Computed values

Compound & System & Functional & Remark & Result \\
\hline
the intermediate in the aqueous cleavage of the Si-Si bond of Si(OH)-Si at a corner of a ten-atom cage cut from silicon and capped with H, as on a (111) face (a cluster model of silicon) by OH⁻ & 3 further explicit waters, etchant at 1 mol/L, associative path; at this point: adduct & B3LYP-D4/C-PCM & - & length of the Si–Si bond to the leaving group 2.886 angstrom \\
TS1 for aqueous H₂O₂ oxidation of the Si-Si bond in the silicon cluster SiH₂(SiH₃)-SiH₃ & 4 further explicit waters, etchant at 1 mol/L, multistep oxidation; at this point: Si-O forms and 2 H transfers & B3LYP-D4/C-PCM & - & length of the Si–Si bond to the leaving group 2.359 angstrom; magnitude of the imaginary wavenumber 665 1/cm \\
second intermediate (Int2) in aqueous OH⁻ cleavage of the Si-Si bond in the SiH₂(SiH₃)-SiH₃ silicon cluster model & 6 further explicit waters, etchant at 1 mol/L, associative path; at this point: with the bond broken and a new group on the center & B3LYP-D4/C-PCM & - & length of the Si–Si bond to the leaving group 4.194 angstrom; interatomic distance between Si and O in the new bond 1.664 angstrom; ∠(new bond, bond to LG) 43 degrees \\
second transition state in the aqueous oxidation of the Si-Si bond of SiHF-Si on an edge of a ten-atom cage cut from silicon and capped with H, as on a (100) face (a cluster model of silicon) by H2O2 with NH3 & 3 further explicit waters, etchant at 1 mol/L, its parts already together, multistep oxidation; at this point: Si-O forms, Si-Si breaks, O-O breaks and H transfer & B3LYP-D4/C-PCM & - & length of the Si–Si bond to the leaving group 2.504 angstrom; magnitude of the imaginary wavenumber 369 1/cm \\
intermediate in the aqueous oxidation of the Si-Si bond of SiH-Si under the dimer of a nine-atom cage cut from Si(100) and capped with H (a cluster model of silicon) by peracetic acid & 3 further explicit waters, etchant at 1 mol/L, multistep oxidation; at this point: with the bond whole & B3LYP-D4/C-PCM & - & length of the Si–Si bond to the leaving group 2.371 angstrom \\
second transition state in the aqueous cleavage of the Si-Si bond of SiH2F-SiH3 (a cluster model of silicon) by water (helped by H3PO4) & 3 further explicit waters, etchant at 1 mol/L, associative path; at this point: Si-Si breaks & B3LYP-D4/C-PCM & the vibrations don't confirm a saddle & length of the Si–Si bond to the leaving group 3.288 angstrom \\
the intermediate in the aqueous oxidation of the Si-Si bond of Si(SiH3)(OH)2-SiH3 (a cluster model of silicon) by H2O2 & 4 further explicit waters, etchant at 1 mol/L, multistep oxidation; at this point: adduct & B3LYP-D4/C-PCM & - & length of the Si–Si bond to the leaving group 2.370 angstrom \\
transition state in the aqueous cleavage of the Si-Si bond of SiH-Si at a corner of a ten-atom cage cut from silicon and capped with H, as on a (111) face (a cluster model of silicon) by acid hydrolysis with H3O⁺ & 3 further explicit waters, etchant at 1 mol/L, direct path with no adduct; at this point: Si-O forms, Si-Si breaks and H transfer & B3LYP-D4/C-PCM & - & length of the Si–Si bond to the leaving group 3.348 angstrom; magnitude of the imaginary wavenumber 735 1/cm; bond-forming Si–O distance 1.822 angstrom; entering group–reaction centre–leaving group angle 172 degrees \\
intermediate in the aqueous oxidation of the Si-Si bond of Si(OH)3-SiH2BH3⁻ (a cluster model of boron-doped silicon) by HO2⁻ & 3 further explicit waters, etchant at 1 mol/L, multistep oxidation; at this point: adduct & B3LYP-D4/C-PCM & continuum solvation is poor at so high a charge & length of the Si–Si bond to the leaving group 2.376 angstrom \\
the intermediate in the aqueous oxidation of the Si-Si bond of Si(SiH3)2F-SiH3 (a cluster model of silicon) by H2O2 with HF & 3 further explicit waters, etchant at 1 mol/L, its parts already together, multistep oxidation; at this point: adduct & B3LYP-D4/C-PCM & - & length of the Si–Si bond to the leaving group 2.357 angstrom; interatomic distance between Si and O in the new bond 2.121 angstrom; ∠(new bond, bond to LG) 85 degrees \\
the first transition state in the aqueous cleavage of the Si-Si bond of SiF3-SiH3 (a cluster model of silicon) by HF2⁻ with NH4⁺ & 3 further explicit waters, etchant at 1 mol/L, its parts already together, associative path; at this point: Si-F forms and H transfer & B3LYP-D4/C-PCM & - & length of the Si–Si bond to the leaving group 2.323 angstrom; magnitude of the imaginary wavenumber 170 1/cm; bond-forming Si–F distance 2.263 angstrom; entering group–reaction centre–leaving group angle 77 degrees \\
the third transition state in the aqueous cleavage of the Si-Si bond of SiF3-Si(SiH3)2GeH3 (a cluster model of SiGe) by OH⁻ & 3 further explicit waters, etchant at 1 mol/L, associative path; at this point: Si-Si breaks & B3LYP-D4/C-PCM & - & length of the Si–Si bond to the leaving group 3.280 angstrom; magnitude of the imaginary wavenumber 52 1/cm \\